At the r²SCAN level, CdZnS2 (space group P-4m2, No. 115) shows an average Bader volume of Cd of 20.1 Å3, an average Bader volume of Zn of 13.6 Å3 and an average Bader volume of S of 27.8 Å3. According to r²SCAN, CaZrWO6 (space group P-31c, No. 163) has an average Bader volume of Ca of 12.5 Å3, an average Bader volume of Zr of 10.2 Å3, an average Bader volume of W of 8.6 Å3 and an average Bader volume of O of 15.0 Å3. At the r²SCAN level, LaPdZnSi2 (space group I-4m2, No. 119) shows an average Bader volume of La of 21.0 Å3, an average Bader volume of Pd of 19.9 Å3, an average Bader volume of Zn of 14.1 Å3 and an average Bader volume of Si of 18.1 Å3. According to r²SCAN+U, Ra2GdNpO6 (space group Fm-3m, No. 225) has an average Bader volume of Ra of 27.5 Å3, an average Bader volume of Gd of 14.0 Å3, an average Bader volume of Np of 14.6 Å3 and an average Bader volume of O of 15.0 Å3.